Calculated properties

When a free-standing (011) film of 5 cation layers cut from polar orthorhombic (Pmn21) HfO2 (indexed on a 3.4 × 5.1 × 3.8 Å cell, with 2 H2O taken up on each face per 43 Å² cell, faces named by its polarization as cut) is calculated with LDA on r²SCAN+rVV10 geometries (remark: not checked against measurements), the energy of the parent bulk crystal relative to the bulk monoclinic (P21/c) phase is 101.0 meV per cation.

We ran r²SCAN+rVV10 on an unsupported (100) nanosheet comprising 4 cationic layers of orthorhombic Pca21-ZrO₂ (polar axis c, bare) (remark: not checked against measurements) and found that its energy of the parent bulk crystal relative to the bulk monoclinic (P21/c) phase is 34.8 meV per cation.

We ran PBEsol on r²SCAN+rVV10 geometries on an unsupported (001) nanosheet comprising 6 cationic layers of orthorhombic Pca21-Hf₀.₅Zr₀.₅O₂ (polar axis c, Hf and Zr in alternate planes, with 1 HCl taken up on each face per 26 Å² cell, faces named by its polarization as cut) (remark: not checked against measurements) and found that its energy of the parent bulk crystal relative to the bulk monoclinic (P21/c) phase is 55.8 meV per cation.